First-principles data

r2SCAN meta-GGA predicts that BaTlVO$_4$ (Pnma) has a largest local spin magnetic moment μ$_{spin}$ of 0.000 Bohr magnetons. r2SCAN meta-GGA predicts that a sheet of VCrCl$_6$ has a largest local spin magnetic moment μ$_{spin}$ of 2.768 Bohr magnetons.